Relaxed structures from a DFT study of TiCpCl3 adsorbed on Si-terminated C54-TiSi2(111) precovered with 5.1 I per nm²

They can include metastable forms and reference structures, such as a clean host or a free molecule. Learned potentials proposed many of the starting structures, and made any amorphous part.

A slab (C5Cl3H5I7Si48Ti25), relaxed in rev-vdW-DF2 with the first 30 atoms held:
93
Lattice="11.8869 0 0 -3.2621 11.4608 0 0 0 27.5" pbc="T T F"
Si 0.07 2.651 6
Si 6.014 2.651 6
Si 2.945 6.471 6
Si 8.889 6.471 6
Si -0.123 10.292 6
Si 5.82 10.292 6
Si 3.042 1.896 6.934
Si 8.986 1.896 6.934
Si -0.026 5.716 6.934
Si 5.917 5.716 6.934
Si 2.849 9.536 6.934
Si 8.792 9.536 6.934
Ti 5.072 0.384 7.256
Ti 11.016 0.384 7.256
Ti 2.004 4.204 7.256
Ti 7.947 4.204 7.256
Ti -1.065 8.024 7.256
Ti 4.879 8.024 7.256
Ti -0.968 3.448 8.19
Ti 4.975 3.448 8.19
Ti 1.907 7.269 8.19
Ti 7.85 7.269 8.19
Ti -1.162 11.089 8.19
Ti 4.782 11.089 8.19
Si 1.062 1.936 8.512
Si 7.005 1.936 8.512
Si 3.937 5.757 8.512
Si 9.88 5.757 8.512
Si 0.868 9.577 8.512
Si 6.812 9.577 8.512
Si 3.975 1.211 9.435
Si 9.912 1.238 9.425
Si 0.891 5.029 9.439
Si 6.834 5.036 9.43
Si 3.789 8.865 9.447
Si -2.166 8.854 9.45
Si 2.881 3.465 9.713
Si 8.86 3.478 9.731
Si -0.145 7.278 9.744
Si 5.776 7.296 9.712
Si 2.72 11.097 9.719
Si 8.632 11.123 9.731
Si 5.909 2.729 10.499
Si 2.811 6.492 10.508
Si 8.788 6.55 10.521
Si -0.206 10.341 10.503
Si 5.718 10.362 10.545
Si -0.011 2.659 10.649
Ti 2.044 1.147 11.099
Ti 7.909 1.164 11.083
Ti -1.096 4.969 11.123
Ti 4.876 4.999 11.108
Ti 1.802 8.78 11.125
Ti 7.736 8.825 11.1
Ti 5.015 0.397 11.974
Ti 10.942 0.422 12.029
Ti 1.872 4.16 11.981
Ti 7.837 4.242 11.979
Ti 4.796 8.018 11.992
Ti -1.146 8.058 11.985
Si 9.8 2.67 12.147
Si 6.805 6.549 12.144
Si 3.909 2.694 12.226
Si 0.778 6.486 12.218
Si -2.232 10.347 12.215
Si 3.739 10.337 12.167
Si 6.248 2.439 12.848
Si 9.105 6.276 12.884
Si 3.07 6.378 12.859
Si 0.119 10.119 12.86
Si 6.022 10.149 12.956
Si -0.068 3.074 13.261
I 0.307 0.023 14.639
I 3.125 3.69 14.685
I 7.401 3.575 14.88
I -1.765 7.544 14.88
I 5.673 8.171 14.878
I 1.418 11.18 14.879
I -0.653 3.669 15.703
Cl 1.86 7.321 15.696
H 4.239 5.778 16.965
H 1.895 4.598 17.586
C 3.673 5.931 17.881
Ti 1.996 7.602 17.906
Cl 2.843 9.65 18.141
C 2.44 5.304 18.211
Cl -0.151 7.837 18.472
C 3.995 6.838 18.918
H 4.853 7.505 18.939
C 2.007 5.82 19.457
C 2.96 6.779 19.89
H 1.082 5.566 19.964
H 2.888 7.394 20.784

A slab (C5Cl3H5I7Si48Ti25), relaxed in rev-vdW-DF2 with the first 30 atoms held:
93
Lattice="11.8869 0 0 -3.2621 11.4608 0 0 0 27.5" pbc="T T F"
Si 0.07 2.651 6
Si 6.014 2.651 6
Si 2.945 6.471 6
Si 8.889 6.471 6
Si -0.123 10.292 6
Si 5.82 10.292 6
Si 3.042 1.896 6.934
Si 8.986 1.896 6.934
Si -0.026 5.716 6.934
Si 5.917 5.716 6.934
Si 2.849 9.536 6.934
Si 8.792 9.536 6.934
Ti 5.072 0.384 7.256
Ti 11.016 0.384 7.256
Ti 2.004 4.204 7.256
Ti 7.947 4.204 7.256
Ti -1.065 8.024 7.256
Ti 4.879 8.024 7.256
Ti -0.968 3.448 8.19
Ti 4.975 3.448 8.19
Ti 1.907 7.269 8.19
Ti 7.85 7.269 8.19
Ti -1.162 11.089 8.19
Ti 4.782 11.089 8.19
Si 1.062 1.936 8.512
Si 7.005 1.936 8.512
Si 3.937 5.757 8.512
Si 9.88 5.757 8.512
Si 0.868 9.577 8.512
Si 6.812 9.577 8.512
Si 3.976 1.211 9.435
Si 9.912 1.238 9.426
Si 0.891 5.03 9.439
Si 6.835 5.036 9.43
Si 3.789 8.865 9.446
Si -2.166 8.855 9.45
Si 2.881 3.465 9.713
Si 8.86 3.478 9.731
Si -0.145 7.279 9.745
Si 5.776 7.296 9.711
Si 2.72 11.097 9.719
Si 8.632 11.123 9.731
Si 5.909 2.729 10.499
Si 2.811 6.492 10.508
Si 8.788 6.55 10.521
Si -0.207 10.34 10.503
Si 5.718 10.362 10.544
Si -0.01 2.659 10.649
Ti 2.045 1.147 11.099
Ti 7.909 1.164 11.084
Ti -1.096 4.969 11.123
Ti 4.877 4.999 11.109
Ti 1.802 8.78 11.125
Ti 7.736 8.825 11.1
Ti 5.016 0.398 11.973
Ti 10.944 0.423 12.029
Ti 1.872 4.161 11.981
Ti 7.838 4.244 11.979
Ti 4.796 8.019 11.99
Ti -1.146 8.06 11.985
Si 9.801 2.671 12.148
Si 6.805 6.55 12.144
Si 3.909 2.694 12.227
Si 0.777 6.487 12.219
Si -2.232 10.347 12.215
Si 3.738 10.336 12.167
Si 6.249 2.441 12.848
Si 9.105 6.278 12.885
Si 3.07 6.38 12.858
Si 0.119 10.121 12.86
Si 6.021 10.153 12.954
Si -0.068 3.074 13.262
I 0.307 0.022 14.639
I 3.125 3.679 14.684
I 7.403 3.576 14.881
I -1.76 7.545 14.882
I 5.684 8.174 14.872
I 1.422 11.178 14.878
I -0.647 3.669 15.706
Cl 1.867 7.311 15.691
H 4.29 5.785 16.923
H 1.959 4.597 17.578
C 3.736 5.937 17.847
Ti 2.051 7.602 17.897
Cl 2.904 9.651 18.103
C 2.509 5.305 18.194
Cl -0.083 7.841 18.507
C 4.069 6.846 18.879
H 4.924 7.516 18.888
C 2.093 5.82 19.447
C 3.048 6.783 19.866
H 1.175 5.563 19.966
H 2.986 7.399 20.76

A slab (C5Cl3H5I7Si48Ti25), relaxed in rev-vdW-DF2 with the first 30 atoms held:
93
Lattice="11.8869 0 0 -3.2621 11.4608 0 0 0 27.5" pbc="T T F"
Si 0.07 2.651 6
Si 6.014 2.651 6
Si 2.945 6.471 6
Si 8.889 6.471 6
Si -0.123 10.292 6
Si 5.82 10.292 6
Si 3.042 1.896 6.934
Si 8.986 1.896 6.934
Si -0.026 5.716 6.934
Si 5.917 5.716 6.934
Si 2.849 9.536 6.934
Si 8.792 9.536 6.934
Ti 5.072 0.384 7.256
Ti 11.016 0.384 7.256
Ti 2.004 4.204 7.256
Ti 7.947 4.204 7.256
Ti -1.065 8.024 7.256
Ti 4.879 8.024 7.256
Ti -0.968 3.448 8.19
Ti 4.975 3.448 8.19
Ti 1.907 7.269 8.19
Ti 7.85 7.269 8.19
Ti -1.162 11.089 8.19
Ti 4.782 11.089 8.19
Si 1.062 1.936 8.512
Si 7.005 1.936 8.512
Si 3.937 5.757 8.512
Si 9.88 5.757 8.512
Si 0.868 9.577 8.512
Si 6.812 9.577 8.512
Si 3.98 1.211 9.435
Si 9.918 1.238 9.433
Si 0.873 5.017 9.426
Si 6.838 5.031 9.436
Si 3.788 8.844 9.455
Si -2.175 8.851 9.455
Si 2.877 3.466 9.723
Si 8.859 3.473 9.734
Si -0.151 7.277 9.735
Si 5.786 7.285 9.728
Si 2.721 11.091 9.726
Si 8.633 11.121 9.725
Si 5.908 2.725 10.515
Si 2.802 6.499 10.506
Si 8.753 6.535 10.517
Si -0.212 10.339 10.494
Si 5.697 10.336 10.505
Si -0.005 2.671 10.65
Ti 2.05 1.145 11.088
Ti 7.915 1.159 11.102
Ti -1.099 4.976 11.129
Ti 4.858 5.007 11.117
Ti 1.784 8.78 11.107
Ti 7.717 8.813 11.111
Ti 4.995 0.402 11.975
Ti 10.973 0.477 12.013
Ti 1.874 4.155 12.006
Ti 7.82 4.265 11.976
Ti -1.137 8.054 11.976
Ti 4.783 8.056 11.975
Si 9.768 2.688 12.146
Si 0.82 6.511 12.211
Si 6.775 6.578 12.2
Si -2.247 10.338 12.194
Si 3.665 10.327 12.181
Si 3.906 2.693 12.27
Si 0.099 10.119 12.847
Si 5.987 10.274 12.844
Si 6.261 2.422 12.867
Si 3.111 6.33 12.869
Si 9.091 6.322 12.875
Si -0.117 3.105 13.26
I -2.971 11.441 14.617
I 2.991 3.469 14.713
I 7.27 3.7 14.87
I -1.65 7.519 14.901
I 4.338 7.546 14.932
I 1.376 11.11 14.886
Cl 8.328 0.077 15.658
I -0.757 3.575 15.708
H 7.143 9.569 16.609
C 6.884 9.919 17.605
H 11.213 0.426 17.724
Ti 4.994 11.328 17.882
C 7.32 11.136 18.197
H 5.464 8.355 18.335
Cl 3.011 10.377 18.251
Cl 7.993 1.982 18.532
C 6.008 9.28 18.514
C 6.727 11.234 19.483
C 5.908 10.094 19.676
H 10.101 0.604 20.173
H 5.276 9.896 20.537

A slab (C5Cl3H5I7Si48Ti25), relaxed in rev-vdW-DF2 with the first 30 atoms held:
93
Lattice="11.8869 0 0 -3.2621 11.4608 0 0 0 27.5" pbc="T T F"
Si 0.07 2.651 6
Si 6.014 2.651 6
Si 2.945 6.471 6
Si 8.889 6.471 6
Si -0.123 10.292 6
Si 5.82 10.292 6
Si 3.042 1.896 6.934
Si 8.986 1.896 6.934
Si -0.026 5.716 6.934
Si 5.917 5.716 6.934
Si 2.849 9.536 6.934
Si 8.792 9.536 6.934
Ti 5.072 0.384 7.256
Ti 11.016 0.384 7.256
Ti 2.004 4.204 7.256
Ti 7.947 4.204 7.256
Ti -1.065 8.024 7.256
Ti 4.879 8.024 7.256
Ti -0.968 3.448 8.19
Ti 4.975 3.448 8.19
Ti 1.907 7.269 8.19
Ti 7.85 7.269 8.19
Ti -1.162 11.089 8.19
Ti 4.782 11.089 8.19
Si 1.062 1.936 8.512
Si 7.005 1.936 8.512
Si 3.937 5.757 8.512
Si 9.88 5.757 8.512
Si 0.868 9.577 8.512
Si 6.812 9.577 8.512
Si 3.952 1.222 9.438
Si 9.916 1.229 9.438
Si 6.85 5.036 9.44
Si 0.9 5.058 9.434
Si -2.164 8.864 9.456
Si 3.765 8.852 9.453
Si 2.881 3.486 9.73
Si 8.857 3.465 9.735
Si -0.155 7.295 9.722
Si 5.754 7.29 9.712
Si 2.705 11.109 9.727
Si 8.635 11.12 9.728
Si -0.049 2.687 10.503
Si 5.919 2.696 10.486
Si 8.784 6.544 10.504
Si -0.233 10.334 10.48
Si 5.704 10.328 10.479
Si 2.858 6.492 10.635
Ti 7.939 1.144 11.124
Ti 1.998 1.16 11.136
Ti -1.1 4.978 11.108
Ti 4.909 4.97 11.1
Ti 1.772 8.785 11.118
Ti 7.736 8.821 11.106
Ti -1.179 8.084 11.948
Ti 5 0.431 11.961
Ti 10.894 0.433 11.969
Ti 1.961 4.282 12.012
Ti 7.87 4.258 11.973
Ti 4.734 7.981 11.98
Si 3.889 2.701 12.248
Si 9.776 2.702 12.216
Si 0.762 6.503 12.157
Si 6.77 6.539 12.242
Si -2.352 10.34 12.323
Si 3.597 10.282 12.328
Si 6.222 2.519 12.832
Si 0.193 2.663 12.841
Si 5.91 10.235 12.814
Si -0.017 10.292 12.813
Si 9.117 6.301 12.86
Si 2.804 6.845 13.251
I 3.096 3.669 14.666
I 5.97 7.599 14.694
I 8.658 11.311 14.75
I 2.626 11.198 14.754
I 7.402 3.655 14.873
I -1.611 7.453 14.864
Cl -0.693 3.826 15.583
I 2.189 7.286 15.722
H 1.561 1.974 16.987
Cl 9.446 1.374 17.424
H 1.542 4.588 17.633
Ti 10.744 3.169 17.674
C 1.089 2.406 17.867
C 1.08 3.788 18.208
Cl 9.339 4.757 18.371
H 0.102 0.647 18.826
C 0.319 1.711 18.83
C 0.301 3.942 19.379
C -0.183 2.661 19.759
H 0.067 4.882 19.87
H 11.032 2.452 20.588

A slab (C5Cl3H5I7Si48Ti25), relaxed in rev-vdW-DF2 with the first 30 atoms held:
93
Lattice="11.8869 0 0 -3.2621 11.4608 0 0 0 27.5" pbc="T T F"
Si 0.07 2.651 6
Si 6.014 2.651 6
Si 2.945 6.471 6
Si 8.889 6.471 6
Si -0.123 10.292 6
Si 5.82 10.292 6
Si 3.042 1.896 6.934
Si 8.986 1.896 6.934
Si -0.026 5.716 6.934
Si 5.917 5.716 6.934
Si 2.849 9.536 6.934
Si 8.792 9.536 6.934
Ti 5.072 0.384 7.256
Ti 11.016 0.384 7.256
Ti 2.004 4.204 7.256
Ti 7.947 4.204 7.256
Ti -1.065 8.024 7.256
Ti 4.879 8.024 7.256
Ti -0.968 3.448 8.19
Ti 4.975 3.448 8.19
Ti 1.907 7.269 8.19
Ti 7.85 7.269 8.19
Ti -1.162 11.089 8.19
Ti 4.782 11.089 8.19
Si 1.062 1.936 8.512
Si 7.005 1.936 8.512
Si 3.937 5.757 8.512
Si 9.88 5.757 8.512
Si 0.868 9.577 8.512
Si 6.812 9.577 8.512
Si 9.909 1.203 9.437
Si 0.911 5.05 9.435
Si 6.867 5.019 9.45
Si -2.159 8.856 9.437
Si 3.773 8.865 9.429
Si 3.984 1.227 9.451
Si 8.867 3.445 9.709
Si 2.88 3.48 9.73
Si -0.153 7.281 9.724
Si 5.751 7.285 9.711
Si 2.732 11.112 9.719
Si 8.632 11.107 9.704
Si -0.075 2.671 10.493
Si 5.92 2.665 10.52
Si 8.814 6.536 10.522
Si -0.205 10.388 10.513
Si 2.878 6.495 10.634
Si 5.726 10.299 10.626
Ti 7.933 1.137 11.116
Ti 1.988 1.19 11.086
Ti -1.079 4.96 11.099
Ti 4.912 4.969 11.098
Ti 1.777 8.788 11.098
Ti 7.783 8.807 11.088
Ti 4.959 0.426 11.932
Ti 7.857 4.216 11.88
Ti 10.883 0.343 11.973
Ti 1.95 4.278 12.017
Ti 4.785 8.035 11.982
Ti -1.173 8.052 11.971
Si 0.793 6.503 12.141
Si 9.772 2.676 12.232
Si 6.793 6.512 12.224
Si 3.644 10.307 12.153
Si -2.211 10.361 12.213
Si 3.86 2.691 12.263
Si 0.194 2.614 12.822
Si 6.229 2.578 12.873
Si 9.146 6.186 12.862
Si 0.151 10.045 12.859
Si 2.828 6.912 13.229
Si 5.695 10.654 13.226
I 6.045 7.537 14.598
I 3.098 3.769 14.652
I -2.997 11.352 14.66
I -1.631 7.528 14.809
I 1.195 11.338 14.826
H 10.242 2.305 15.389
H -0.474 4.745 15.41
I 5.031 11.262 15.638
I 2.238 7.441 15.676
Cl 7.99 4.25 15.77
C 10.71 2.786 16.244
C -0.572 4.072 16.259
C 10.735 2.273 17.562
Ti 9.339 4.174 17.564
C -0.172 4.352 17.59
H 10.309 1.326 17.883
H 0.294 5.272 17.932
Cl 9.372 6.289 18.276
C -0.539 3.246 18.398
Cl 8.115 3.108 19.083
H -0.416 3.172 19.476

A slab (C5Cl3H5I7Si48Ti25), relaxed in rev-vdW-DF2 with the first 30 atoms held:
93
Lattice="11.8869 0 0 -3.2621 11.4608 0 0 0 27.5" pbc="T T F"
Si 0.07 2.651 6
Si 6.014 2.651 6
Si 2.945 6.471 6
Si 8.889 6.471 6
Si -0.123 10.292 6
Si 5.82 10.292 6
Si 3.042 1.896 6.934
Si 8.986 1.896 6.934
Si -0.026 5.716 6.934
Si 5.917 5.716 6.934
Si 2.849 9.536 6.934
Si 8.792 9.536 6.934
Ti 5.072 0.384 7.256
Ti 11.016 0.384 7.256
Ti 2.004 4.204 7.256
Ti 7.947 4.204 7.256
Ti -1.065 8.024 7.256
Ti 4.879 8.024 7.256
Ti -0.968 3.448 8.19
Ti 4.975 3.448 8.19
Ti 1.907 7.269 8.19
Ti 7.85 7.269 8.19
Ti -1.162 11.089 8.19
Ti 4.782 11.089 8.19
Si 1.062 1.936 8.512
Si 7.005 1.936 8.512
Si 3.937 5.757 8.512
Si 9.88 5.757 8.512
Si 0.868 9.577 8.512
Si 6.812 9.577 8.512
Si 0.896 5.042 9.431
Si 6.846 5.059 9.43
Si -2.178 8.855 9.443
Si 3.766 8.857 9.443
Si 3.974 1.224 9.458
Si 9.921 1.219 9.461
Si 2.895 3.466 9.724
Si 8.819 3.487 9.734
Si -0.191 7.293 9.721
Si 5.789 7.298 9.724
Si 2.7 11.114 9.718
Si 8.665 11.103 9.732
Si -0.019 2.686 10.479
Si 5.897 2.692 10.477
Si 2.833 6.531 10.48
Si -0.25 10.32 10.509
Si 5.704 10.354 10.507
Si 8.813 6.493 10.637
Ti 1.981 1.142 11.123
Ti 7.92 1.175 11.099
Ti -1.025 4.96 11.116
Ti 4.854 4.971 11.109
Ti 1.809 8.814 11.128
Ti 7.715 8.797 11.124
Ti 4.981 0.4 11.97
Ti 10.929 0.432 11.953
Ti 1.924 4.251 11.957
Ti 7.883 4.31 12.007
Ti -1.215 7.987 11.988
Ti 4.779 8.093 11.959
Si 6.704 6.512 12.137
Si -2.314 10.319 12.219
Si 3.799 2.661 12.341
Si 9.745 2.679 12.279
Si 0.805 6.526 12.279
Si 3.702 10.379 12.265
Si 0.203 2.625 12.81
Si 6.129 2.658 12.804
Si 3.137 6.348 12.821
Si 6.043 10.133 12.869
Si -0.02 10.225 12.851
Si 8.737 6.859 13.246
I 8.992 3.711 14.656
I 0.012 7.414 14.714
I 2.762 11.43 14.744
I 2.823 3.542 14.755
I 4.342 7.469 14.844
I 7.138 11.31 14.884
H 2.016 0.614 15.374
I 8.101 7.324 15.693
H -2.057 9.625 16.168
C 2.36 0.078 16.256
C -1.323 10.253 16.668
C 3.26 0.581 17.234
H 3.721 1.567 17.231
Cl 0.216 2.116 17.278
C -0.678 9.954 17.9
C 0.146 11.055 18.242
Ti 1.153 0.34 18.276
H -0.832 9.057 18.495
Cl 8.06 10.415 18.596
H 0.744 11.15 19.142
Cl 1.647 1.09 20.308
